DFT results

Y4Ni3In16 (P4/mmm, tetragonal)
functional: r2SCAN
electrons per atom (filled shells, In 5p): 2.1
band centre from the Fermi level (filled shells, In 5p): -3.49 eV

Ce2AuP2O (P-1, triclinic)
functional: r2SCAN
electrons per atom (filled shells, P 3p): 3.7
band centre from the valence band top (filled shells, P 3p): -3.38 eV
electrons per atom (filled shells, O 2p): 4.7
band centre from the valence band top (filled shells, O 2p): -4.74 eV

NiMnAsO6 (P-31c, trigonal)
functional: r2SCAN+U
electrons per atom (filled shells, Ni 3d): 8.1
band centre from the Fermi level (filled shells, Ni 3d): -2.84 eV
electrons per atom (filled shells, Mn 3d): 4.8
band centre from the Fermi level (filled shells, Mn 3d): -4.16 eV
electrons per atom (filled shells, As 4s): 0.6
band centre from the Fermi level (filled shells, As 4s): -9.63 eV

Cd2SiTe4 (I-42m, tetragonal)
functional: r2SCAN+rVV10
electrons per atom (filled shells, Cd 4d): 10
band centre from the valence band top (filled shells, Cd 4d): -8.26 eV
electrons per atom (filled shells, Si 3p): 2.5
electrons per atom (filled shells, Te 5s): 1.8
band centre from the valence band top (filled shells, Te 5s): -10.63 eV
electrons per atom (filled shells, Te 5p): 4.6

ZrMnPd6 (P4/mmm, tetragonal)
functional: r2SCAN
electrons per atom (filled shells, Zr 4d): 2.8
band centre from the Fermi level (filled shells, Zr 4d): -3.01 eV
electrons per atom (filled shells, Mn 3d): 5.4
band centre from the Fermi level (filled shells, Mn 3d): -2.96 eV
electrons per atom (filled shells, Pd 4d): 9.3
band centre from the Fermi level (filled shells, Pd 4d): -2.78 eV

SrLa2Ag6 (P6/mmm)
functional: r2SCAN
electrons per atom (filled shells, La 5d): 2.3
band centre from the Fermi level (filled shells, La 5d): -2.03 eV
electrons per atom (filled shells, La 4f): 0.1
band centre from the Fermi level (filled shells, La 4f): -1.87 eV
electrons per atom (filled shells, Ag 4d): 9.8
band centre from the Fermi level (filled shells, Ag 4d): -5.04 eV

Ni2PtAu (P4/nmm, tetragonal)
functional: r2SCAN
electrons per atom (filled shells, Ni 3d): 8.8
band centre from the Fermi level (filled shells, Ni 3d): -1.88 eV
electrons per atom (filled shells, Pt 5d): 9.0
band centre from the Fermi level (filled shells, Pt 5d): -3.72 eV
electrons per atom (filled shells, Au 5d): 9.7
band centre from the Fermi level (filled shells, Au 5d): -4.63 eV

Ba2CuZn3Ga4 (P-4m2, tetragonal)
functional: r2SCAN
electrons per atom (filled shells, Ga 4s): 1.5
band centre from the Fermi level (filled shells, Ga 4s): -5.95 eV
electrons per atom (filled shells, Ga 4p): 2.9
band centre from the Fermi level (filled shells, Ga 4p): -2.24 eV

Sr2LuOsO6 (P2_1/c, monoclinic)
functional: r2SCAN
electrons per atom (filled shells, O 2p): 5.1
band centre from the valence band top (filled shells, O 2p): -3.59 eV

ThCr2Si2-type TlCo2Se2
functional: r2SCAN
electrons per atom (filled shells, Tl 6s): 1.9
band centre from the valence band top (filled shells, Tl 6s): -5.75 eV
electrons per atom (filled shells, Tl 6p): 1.0
electrons per atom (filled shells, Co 3d): 7.7
band centre from the valence band top (filled shells, Co 3d): -2.54 eV
electrons per atom (filled shells, Se 4p): 4.7

Hf4C3N (R-3m, rhombohedral)
functional: r2SCAN
electrons per atom (filled shells, Hf 5d): 2.6
band centre from the Fermi level (filled shells, Hf 5d): -4.27 eV
electrons per atom (filled shells, C 2p): 3.4
band centre from the Fermi level (filled shells, C 2p): -3.47 eV
electrons per atom (filled shells, N 2p): 4.2
band centre from the Fermi level (filled shells, N 2p): -5.03 eV

Na2LiSnBr6 (R3, rhombohedral)
functional: r2SCAN+rVV10
electrons per atom (filled shells, Sn 5s): 1.6
band centre from the valence band top (filled shells, Sn 5s): -6.30 eV
electrons per atom (filled shells, Sn 5p): 1.7
electrons per atom (filled shells, Br 4p): 5.5
band centre from the valence band top (filled shells, Br 4p): -2.74 eV